Hf(NMe2)4 adsorbed on bare θ-TaN(0001), ending in Ta, molecularly adsorbed at 1.12 per nm² | rev-vdW-DF2 (remark: the same calculation in r2SCAN+rVV10 missed its lab check; the surface is metastable, as it has a lower form; at best metastable, as a reacted form is lower in r2SCAN+rVV10) | Ead (negative values indicate attraction to the surface) -3.48 eV
amorphous In-Zn-O with In:Zn = 1:3, Zn atom (bonded to 3 O at 1.86 to 1.97 Å), melt-quench model no. 1, without defects | r2SCAN (remark: such values missed their lab check; a learned potential made the glass) | C_Q (e²qQ/h) of ⁶⁷Zn 55.3 MHz | quadrupolar asymmetry parameter ηQ 0.43
gaseous MoMe2, name: dimethylmolybdenum | ωB97M-V//ωB97X-D3(BJ) | E(cation//cation) − E(cation//neutral) -0.08 eV
amorphous In-Zn oxide (In:Zn = 1:1), O atom (bonded to 3 In and 1 Zn; 3.32 Å from the defect) at an O vacancy (charge 0; the missing O was bonded to 1 In and 3 Zn; nearest metals In at 1.5 Å, Zn at 1.7 Å, Zn at 2.4 Å, Zn at 2.4 Å and In at 3.4 Å) | HSE06 on r2SCAN geometries (remark: such values missed their lab check; a learned potential made the glass) | ¹⁷O QCC (C_Q) -2.07 MHz
bare W(110) slab, (cyclopentadienyl)tris(dimethylamido)hafnium adsorbed on a full inhibitor layer of butanethiol (bound by BuSH → C4H9* + S* + ½ H2; 2.7 per nm²), less one molecule per cell,, slab cell with a surface area of 1.48 nm² | transition-state theory on r2SCAN+rVV10 (remark: not checked against measurements; with estimated vibrations) | Arrhenius desorption activation energy of the intact molecule at 250 °C 1.39 eV | log10 of the prefactor of molecular desorption in s⁻¹ at 250 °C 24.0 | log10[k_des,mol (s⁻¹)] at 150 °C 7.5 | log10[k_des,mol (s⁻¹)] at 250 °C 10.6 | log10[k_des,mol (s⁻¹)] at 350 °C 12.8
amorphous In-Ga-Zn oxide (In:Ga:Zn = 2:1:1), O atom (of a hydroxyl; neighbours Zn at 2.06 Å (which has 5 O), Ga at 2.08 Å (5 O), In at 2.12 Å (6 O); H at 0.997 Å; 1.0 Å from the defect) at interstitial H (charge +1; as a hydroxyl; nearest metals Zn at 2.5 Å, Ga at 2.5 Å, In at 2.6 Å, Ga at 2.7 Å and In at 2.8 Å) | HSE06 on r2SCAN geometries (remark: such values missed their lab check; a learned potential made the glass) | ¹⁷O QCC (C_Q) -4.34 MHz | quadrupolar asymmetry parameter ηQ 0.22
gas-phase activation of CH4 by Rh(acac) to give the oxidative addition product RhH(acac)(CH3), acac: acetylacetonate | PBE0-D3(BJ)//ωB97X-D3(BJ) (remark: the same calculation in ωB97M-V missed its lab check on transition metals' reaction enthalpies; a ground state's spin is unsure) | molar reaction enthalpy ΔrH at T = 298 K -34.4 kJ/mol
fluorinated monoclinic HfO2(001), with 7.6 bridging F per nm², after replacing 0.9 O per nm² by 2 F each, A = 1.05 nm² per surface cell | r2SCAN+rVV10 (remark: a rebuilt layer, which a real surface needn't reach; from a provisional projection; the starting surface has a lower form) | average ICOHP per intact back bond to F or O prior to modification, for surface Hf subsequently coordinated by 1 added F -4.36 eV | mean back-bond ICOHP after the modification step for surface hafnium bearing 1 added F (intact bonds to fluorine and oxygen only) -4.43 eV